Simulation summary

Q: What does r2SCAN give for Sc4In3Ga intermetallic (space group P4/mmm, #123)?
A: The volume scaling exponent of the magnetic moment is 0.65 and the bulk modulus B is 74.0 GPa.

Task: estimate the r2SCAN result for TiAgZn intermetallic (space group P4/nmm, #129).
Answer: volume scaling exponent of the magnetic moment 2.15 and bulk modulus B 108 GPa

Task: estimate the r2SCAN result for CoFeS3 (cobalt iron sulfide) (space group Cmc21, #36).
Answer: volume scaling exponent of the magnetic moment 5.48 and bulk modulus B 127 GPa

Task: estimate the r2SCAN result for ScMgZrTi intermetallic (space group P4mm, #99).
Answer: volume scaling exponent of the magnetic moment 2.35 and bulk modulus B 65.6 GPa

Task: estimate the r²SCAN+U result for Ni2Co3O8 (nickel cobalt oxide) (space group P-1, #2).
Answer: volume scaling exponent of the magnetic moment 0.75 and bulk modulus B 160 GPa

Q: What does r²SCAN+U give for Ag2CuNiO4 (silver copper nickel oxide) (space group P2/m, #10)?
A: The volume scaling exponent of the magnetic moment is 0.64 and the bulk modulus B is 145 GPa.

Q: What does r2SCAN give for Ba8RhIn2 intermetallic (space group C2/m, #12)?
A: The volume scaling exponent of the magnetic moment is -0.66 and the bulk modulus B is 9.6 GPa.

Q: What does r2SCAN give for Ti3Pd2Zn2 (space group R-3m)?
A: The volume scaling exponent of the magnetic moment is 2.92 and the bulk modulus B is 134 GPa.